| Formula | Theory | Minimum N–N separation [Å] | Minimum N-Ti distance [Å] | Minimum Ti–Ti separation [Å] |
|---|---|---|---|---|
| Σ5 (310)[001] symmetric tilt grain boundary in rock-salt TiN | r²SCAN | 2.83 | 1.97 | 2.86 |